DFT results

vacancy-ordered double perovskite Cs2TeBr6 [Fm-3m], neutral Cs vacancy, 36-atom cell / DFT (PBEsol) / net spin moment of the cell: 0.968 μB
Ca3Pd4Al4 [I-42m], Pt substituting for Pd, 1 in 12 / r²SCAN+rVV10 / density of states within about 0.4 eV of the Fermi level: 0.454 states/eV per atom
MnTl2MgF6 [Fm-3m], S(F), sublattice concentration 1/18 / r2SCAN meta-GGA (remark: doubtful) / substitution energy: 4.51 eV
AlMoVNb [Ama2] / r2SCAN meta-GGA / density of states within about 0.4 eV of the Fermi level: 1.062 states/eV per atom / energy of mixing from V2MoAl and Nb2MoAl in the Ama2 structure: 38.92 meV/atom
SnCoNa2O4 [P2/m], Pb(Sn), sublattice concentration 1/4 / r²SCAN+rVV10 (remark: doubtful) / calculated widest gap near the Fermi level: 0.658 eV
ScNi8Au3 [R3m], neutral Au vacancy (next to 1 Au, 12 Ni and 3 Sc), 36-atom cell / DFT (PBEsol) / density of states within about 0.4 eV of the Fermi level: 1.193 states/eV per atom
Al2Ag2Ba [P4/nmm] / HSEsol / density of states within about 0.2 eV of the Fermi level: 0.553 states/eV per atom
layered NbLiO2 / HSE06 hybrid DFT / calculated widest gap near the Fermi level: 2.603 eV / calculated gap between filled and empty levels: 2.425 eV
LaAt3 [Cmcm], 2D form, thickness 1 layer / HSE06+D3(BJ) / ionization potential: 6.02 eV
Al5Ru [I4/mcm], Pt(Ru), sublattice concentration 1/8 / PBEsol+DMFT / largest lasting moment of a d shell in the paramagnet: 0.056 μB / largest instantaneous moment of a d shell: 1.358 μB
Cu2Ni2Co [P-3m1], Pd(Co), sublattice concentration 1/7 / HSE06 hybrid DFT (remark: doubtful: the cell isn't fully relaxed) / substitution energy: -3.09 eV
ordered GaSe0.5S0.5 [R3m], 2D form, thickness 1 layer / rev-vdW-DF2 (remark: doubtful) / electron affinity: 4.21 eV